Calculated properties

## ordered ZnSe₀.₅Te₀.₅ (P3m1, #156), I-for-Te substitution, 1/9 substitution
SevenNet-l3i5+D3(BJ) (machine-learned potential) results
substitution energy E_sub: -0.50 eV

## RuBr₃ (P6₃/mcm, #193), I-for-Br substitution, 1/18 substitution
PBE+D3(BJ) results
substitution energy E_sub: 0.18 eV